DFT results

According to mBJ, NaCdPS4 in No. 82 has a hole mass (harmonic mean over directions) of 2.422 m_e. At the r2SCAN level, LaScSe2O2 in No. 41 (remark: doubtful) shows a hole mass (harmonic mean over directions) of 0.533 m_e. At the mBJ level, Ga3AlP3N in No. 6 shows a hole mass (harmonic mean over directions) of 0.379 m_e. According to PBEsol, NaLiMgS2 in No. 156 (remark: doubtful) has a hole mass (harmonic mean over directions) of 1.002 m_e.